DFT results

Formula, System, Theory, Remark, Result
polar Pca2₁ phase of ZrO2 with 12.5 cat.% Ti, "biaxially strained (-2%) (001) film, one Zr28Ti4O64 special quasi-random supercell, monodomain state, direction 1 the long axis and direction 3 the polar axis, with P measured from fluorite", GGA-PBEsol, not checked against measurements, second-order elastic constant C11 412 GPa; second-order elastic constant C22 372 GPa; second-order elastic constant C33 384 GPa; second-order elastic constant C23 140 GPa; second-order elastic constant C13 124 GPa; second-order elastic constant C12 180 GPa
polar orthorhombic ZrO2 (space group 29) with cation-site Be at 6.25% and compensating O vacancies on 3.12% of the O sublattice, "at zero stress, single quasirandom Zr30Be2O62 supercell without domain walls, tensor axes: 1 long axis, 3 along P (P = 0 in fluorite)", r²SCAN+rVV10, not checked against measurements, second-order elastic constant C11 338 GPa; second-order elastic constant C22 347 GPa; second-order elastic constant C33 348 GPa; second-order elastic constant C23 118 GPa; second-order elastic constant C13 101 GPa; second-order elastic constant C12 130 GPa
wurtzite GaN with Ca on 33.3% of the cation sites and Nb on 16.7% of the cation sites, "stress-free, one quasi-random Ga24Ca16Nb8N48 cell, single domain", r²SCAN, not checked against measurements, second-order elastic constant C11 146 GPa; second-order elastic constant C12 76 GPa; second-order elastic constant C13 67 GPa; second-order elastic constant C33 99 GPa; second-order elastic constant C44 43 GPa
"wz-AlN:Ga,Gd with 16.7% Ga and 16.7% Gd as percentages of all cation sites", "zero stress, one Al32Ga8Gd8N48 special quasirandom structure (SQS), single-domain", r²SCAN+rVV10, not checked against measurements, second-order elastic constant C11 302 GPa; second-order elastic constant C12 136 GPa; second-order elastic constant C13 113 GPa; second-order elastic constant C33 303 GPa; second-order elastic constant C44 87 GPa
wurtzite Al0.67Sc0.33N with La on 16.7% of the cation sites, "(0001) film at +1% biaxial strain, one quasi-random Al24Sc16La8N48 cell, single domain", LDA, not checked against measurements, second-order elastic constant C11 204 GPa; second-order elastic constant C12 128 GPa; second-order elastic constant C13 117 GPa; second-order elastic constant C33 175 GPa; second-order elastic constant C44 76 GPa
wurtzite GaN doped with 4.17% B on the cation sites, "(0001) film, 0% epitaxial strain, one Ga46B2N48 SQS supercell, single-domain state", r²SCAN+rVV10, not checked against measurements, second-order elastic constant C11 374 GPa; second-order elastic constant C12 138 GPa; second-order elastic constant C13 100 GPa; second-order elastic constant C33 414 GPa; second-order elastic constant C44 100 GPa
polar orthorhombic HfO2 (space group 29) with cation-site Gd at 6.25% and compensating O vacancies on 1.56% of the O sublattice, "biaxially strained (+1%) (111) film, one Hf30Gd2O63 special quasi-random supercell, monodomain state, direction 1 the long axis and direction 3 the polar axis, with P measured from fluorite", r²SCAN, not checked against measurements, second-order elastic constant C11 320 GPa; second-order elastic constant C22 381 GPa; second-order elastic constant C33 380 GPa; second-order elastic constant C23 119 GPa; second-order elastic constant C13 89 GPa; second-order elastic constant C12 120 GPa
"wz-Al0.67Sc0.33N:Mg,Ti with 8.33% Mg and 8.33% Ti as percentages of all cation sites", "zero stress, one Al24Sc16Ti4Mg4N48 special quasirandom structure (SQS), single-domain", r²SCAN+rVV10, not checked against measurements, second-order elastic constant C11 289 GPa; second-order elastic constant C12 154 GPa; second-order elastic constant C13 136 GPa; second-order elastic constant C33 145 GPa; second-order elastic constant C44 105 GPa
wurtzite AlN with Mg on 16.7% of the cation sites and Si on 16.7% of the cation sites, "stress-free, one quasi-random Al32Mg8Si8N48 cell, single domain", LDA, not checked against measurements, second-order elastic constant C11 365 GPa; second-order elastic constant C12 136 GPa; second-order elastic constant C13 110 GPa; second-order elastic constant C33 336 GPa; second-order elastic constant C44 107 GPa
polar Pca2₁ phase of Hf0.5Zr0.5O2 with 6.25 cat.% Ti, "biaxially strained (-3%) (001) film, one Hf15Zr15Ti2O64 special quasi-random supercell, monodomain state, direction 1 the long axis and direction 3 the polar axis, with P measured from fluorite", r²SCAN, not checked against measurements, second-order elastic constant C11 474 GPa; second-order elastic constant C22 404 GPa; second-order elastic constant C33 429 GPa; second-order elastic constant C23 162 GPa; second-order elastic constant C13 142 GPa; second-order elastic constant C12 212 GPa
wurtzite AlN with Sc on 27.1% of the cation sites, "stress-free, one quasi-random Al35Sc13N48 cell, single domain", r²SCAN+rVV10, -, second-order elastic constant C11 327 GPa; second-order elastic constant C12 148 GPa; second-order elastic constant C13 131 GPa; second-order elastic constant C33 242 GPa; second-order elastic constant C44 104 GPa
"wz-GaN:Mg,W with 25% Mg and 8.33% W as percentages of all cation sites", "zero stress, one Ga32Mg12W4N48 special quasirandom structure (SQS), single-domain", r²SCAN+rVV10, not checked against measurements, second-order elastic constant C11 275 GPa; second-order elastic constant C12 114 GPa; second-order elastic constant C13 93 GPa; second-order elastic constant C33 275 GPa; second-order elastic constant C44 75 GPa